Task: estimate the DFT (r2SCAN) result for Cl on O's site in amorphous InGaZnO4 (at an O site originally bonded to Ga at 1.83 Å, Zn at 1.93 Å, Zn at 1.96 Å) (remark: a learned potential made the glass; not checked against measurements; one site in one model; includes a lasting rearrangement of the glass).
Answer: Fermi level, counted upwards from the conduction band minimum, at which the ion takes two electrons and parts into a neutral O vacancy and a distant ion (charge +1) 1.25 eV